Computed values

Formula & System & Functional & Remark & ΔE$_{max}$ of the proposed path vs. adsorbed reactant [eV] \\
\hline
the reaction Cu(Me-amd)* → Cu(CH3NC(CH3)NCH2)* + H* on Al-terminated θ-CuAl2(001) precovered with 15.7 Al per nm² & 1.46 nm² cell, Me-amd: N,N'-dimethylacetamidinate & RPBE//rev-vdW-DF2 & the surface itself rearranges; an adsorbed state may be short-lived; no saddle was found on the path & 1.58 \\